| Formula | Symmetry | Case | Theory | Remark | Result |
|---|---|---|---|---|---|
| rutile stannic oxide | P42/mnm | Ta-N pair (Ta(Sn)–N(O)), ground-state configuration in each charge state | HSE06 hybrid DFT | the pair may not be bound; the supercell may bias an open shell's anisotropy; not checked against measurements | change in charged-state formation energy at E_F = VBM, q = +1, hydrostatic ΔV/V = -1.5% 22 meV; change in charged-state formation energy at E_F = VBM, q = +1, hydrostatic ΔV/V = +1.5% -21 meV; change in defect formation energy at -2% biaxial strain in the (001) plane for charge state +1, with the Fermi level at the VBM 92 meV; change in defect formation energy at +2% biaxial strain in the (001) plane for charge state +1, with the Fermi level at the VBM -88 meV; ΔE^f (q = +1, E_F = E_v, σ ∥ [100], ε = -1%) 6 meV; ΔE^f (q = +1, E_F = E_v, σ ∥ [100], ε = +1%) -12 meV |
| wurtzite aluminum nitride | P63mc | Ti-Ge pair (Ti(Al)–Ge(Al)), ground-state configuration in each charge state | HSE06 hybrid DFT | not checked against measurements | change in charged-state formation energy at E_F = VBM, q = -1, hydrostatic ΔV/V = -1.5% 225 meV; change in charged-state formation energy at E_F = VBM, q = -1, hydrostatic ΔV/V = +1.5% -224 meV; change in defect formation energy at -2% biaxial strain in the (001) plane for charge state -1, with the Fermi level at the VBM 513 meV; change in defect formation energy at +2% biaxial strain in the (001) plane for charge state -1, with the Fermi level at the VBM -549 meV; ΔE_form (-1% strain, uniaxial stress ∥ [100], q = -1, E_F at VBM, most stable orientation) 92 meV; ΔE_form (+1% strain, uniaxial stress ∥ [100], q = -1, E_F at VBM, most stable orientation) -106 meV |
| quartz (silicon dioxide) | P3221 | Li-B pair (Li(i)–B(Si)), ground-state configuration in each charge state | HSE06 hybrid DFT | the supercell may bias an open shell's anisotropy; not checked against measurements | change in charged-state formation energy at E_F = VBM, q = +1, hydrostatic ΔV/V = -1.5% 1 meV; change in charged-state formation energy at E_F = VBM, q = +1, hydrostatic ΔV/V = +1.5% 2 meV; change in defect formation energy at -2% biaxial strain in the (001) plane for charge state +1, with the Fermi level at the VBM -3 meV; change in defect formation energy at +2% biaxial strain in the (001) plane for charge state +1, with the Fermi level at the VBM -27 meV; ΔE_form (-1% strain, uniaxial stress ∥ [100], q = +1, E_F at VBM, most stable orientation) -22 meV; ΔE_form (+1% strain, uniaxial stress ∥ [100], q = +1, E_F at VBM, most stable orientation) -36 meV |
| diamond-cubic germanium | - | substitutional Pt atom, ground-state configuration in each charge state | HSE06 hybrid DFT | the spin is unsure | ΔE^f (q = 0, hydrostatic, ΔV/V_0 = -1.5%) -14 meV; ΔE^f (q = 0, hydrostatic, ΔV/V_0 = +1.5%) 13 meV; ΔE_f at -2% biaxial strain in the (001) plane, lowest-energy defect orientation, q = 0 -342 meV; ΔE_f at +2% biaxial strain in the (001) plane, lowest-energy defect orientation, q = 0 -122 meV; strain-induced shift in formation energy for the lowest-energy defect orientation, uniaxial stress along [110], -1% strain, q = 0 -78 meV; strain-induced shift in formation energy for the lowest-energy defect orientation, uniaxial stress along [110], +1% strain, q = 0 -68 meV |
| zincblende gallium antimonide | - | Te-Ga pair (Te(Sb)–Ga(Sb)), ground-state configuration in each charge state | HSE06 hybrid DFT | not checked against measurements | change in charged-state formation energy at E_F = VBM, q = -1, hydrostatic ΔV/V = -1.5% -22 meV; change in charged-state formation energy at E_F = VBM, q = -1, hydrostatic ΔV/V = +1.5% 17 meV; change in defect formation energy at -2% biaxial strain in the (001) plane, most favorable orientation, charge state -1, Fermi level at the VBM -132 meV; change in defect formation energy at +2% biaxial strain in the (001) plane, most favorable orientation, charge state -1, Fermi level at the VBM -128 meV; ΔE_form (-1% strain, uniaxial stress ∥ [110], q = -1, E_F at VBM, most stable orientation) -71 meV; ΔE_form (+1% strain, uniaxial stress ∥ [110], q = -1, E_F at VBM, most stable orientation) -31 meV |
| Si2N2O | Cmc21 | B on Si's site next to O on N's site, in its lowest form at each charge | HSE06 hybrid DFT | not checked against measurements | ΔE^f (q = 0, hydrostatic, ΔV/V_0 = -1.5%) -87 meV; ΔE^f (q = 0, hydrostatic, ΔV/V_0 = +1.5%) 86 meV; change in defect formation energy at -2% biaxial strain in the (001) plane for charge state 0 -153 meV; change in defect formation energy at +2% biaxial strain in the (001) plane for charge state 0 124 meV; formation energy relative to the unstrained crystal at -1% strain under [100] uniaxial stress, defect charge 0 -42 meV; formation energy relative to the unstrained crystal at +1% strain under [100] uniaxial stress, defect charge 0 37 meV |
| monoclinic zirconium oxide | P21/c | N-Mg pair (N(O)–Mg(Zr)), ground-state configuration in each charge state | HSE06 hybrid DFT | the supercell may bias an open shell's anisotropy; not checked against measurements | ΔE^f (q = 0, hydrostatic, ΔV/V_0 = -1.5%) 17 meV; ΔE^f (q = 0, hydrostatic, ΔV/V_0 = +1.5%) 4 meV; change in defect formation energy at -2% biaxial strain in the (001) plane for charge state 0 -29 meV; change in defect formation energy at +2% biaxial strain in the (001) plane for charge state 0 -40 meV; formation energy relative to the unstrained crystal at -1% strain under [100] uniaxial stress, defect charge 0 37 meV; formation energy relative to the unstrained crystal at +1% strain under [100] uniaxial stress, defect charge 0 -33 meV |
| zincblende gallium(III) phosphide | F-43m | Si-Si pair (Si(Ga)–Si(Ga)), ground-state configuration in each charge state | HSE06 hybrid DFT | not checked against measurements | ΔE^f (q = 0, hydrostatic, ΔV/V_0 = -1.5%) -55 meV; ΔE^f (q = 0, hydrostatic, ΔV/V_0 = +1.5%) 48 meV; ΔE_f at -2% biaxial strain in the (001) plane, lowest-energy defect orientation, q = 0 -172 meV; strain-induced shift in formation energy for the lowest-energy defect orientation, uniaxial stress along [110], -1% strain, q = 0 -44 meV; strain-induced shift in formation energy for the lowest-energy defect orientation, uniaxial stress along [110], +1% strain, q = 0 -21 meV |
| 4H-silicon carbide | - | Ga-B pair (Ga(Si)–B(C)), ground-state configuration in each charge state | HSE06 hybrid DFT | not checked against measurements | change in charged-state formation energy at E_F = VBM, q = -1, hydrostatic ΔV/V = -1.5% 199 meV; change in charged-state formation energy at E_F = VBM, q = -1, hydrostatic ΔV/V = +1.5% -197 meV; change in defect formation energy at -2% biaxial strain in the (001) plane for charge state -1, with the Fermi level at the VBM 320 meV; change in defect formation energy at +2% biaxial strain in the (001) plane for charge state -1, with the Fermi level at the VBM -522 meV; ΔE_form (-1% strain, uniaxial stress ∥ [100], q = -1, E_F at VBM, most stable orientation) -16 meV; ΔE_form (+1% strain, uniaxial stress ∥ [100], q = -1, E_F at VBM, most stable orientation) -163 meV |
| wurtzite GaN | P63mc | Mg on Ga's site next to P on N's site, in its lowest form at each charge | HSE06 hybrid DFT | not checked against measurements | ΔE^f (q = 0, hydrostatic, ΔV/V_0 = -1.5%) 305 meV; ΔE^f (q = 0, hydrostatic, ΔV/V_0 = +1.5%) -300 meV; change in defect formation energy at -2% biaxial strain in the (001) plane for charge state 0 861 meV; change in defect formation energy at +2% biaxial strain in the (001) plane for charge state 0 -831 meV; formation energy relative to the unstrained crystal at -1% strain under [100] uniaxial stress, defect charge 0 142 meV; formation energy relative to the unstrained crystal at +1% strain under [100] uniaxial stress, defect charge 0 -145 meV |
| bixbyite In2O3 | Ia-3 | Mg on In's site next to Zr on In's site, in its lowest form at each charge | HSE06 hybrid DFT | the supercell may bias an open shell's anisotropy; not checked against measurements | change in charged-state formation energy at E_F = VBM, q = +1, hydrostatic ΔV/V = -1.5% -69 meV; change in charged-state formation energy at E_F = VBM, q = +1, hydrostatic ΔV/V = +1.5% 61 meV; change in defect formation energy at -2% biaxial strain in the (001) plane, most favorable orientation, charge state +1, Fermi level at the VBM -176 meV; change in defect formation energy at +2% biaxial strain in the (001) plane, most favorable orientation, charge state +1, Fermi level at the VBM 43 meV; ΔE_form (-1% strain, uniaxial stress ∥ [110], q = +1, E_F at VBM, most stable orientation) -37 meV; ΔE_form (+1% strain, uniaxial stress ∥ [110], q = +1, E_F at VBM, most stable orientation) 0 meV |
| zincblende boron arsenide | - | Cr dopant on a B site, ground-state configuration in each charge state | HSE06 hybrid DFT | not checked against measurements | ΔE^f (q = 0, hydrostatic, ΔV/V_0 = -1.5%) 220 meV; ΔE^f (q = 0, hydrostatic, ΔV/V_0 = +1.5%) -216 meV; ΔE_f at -2% biaxial strain in the (001) plane, lowest-energy defect orientation, q = 0 312 meV; ΔE_f at +2% biaxial strain in the (001) plane, lowest-energy defect orientation, q = 0 -561 meV; strain-induced shift in formation energy for the lowest-energy defect orientation, uniaxial stress along [110], -1% strain, q = 0 62 meV; strain-induced shift in formation energy for the lowest-energy defect orientation, uniaxial stress along [110], +1% strain, q = 0 -206 meV |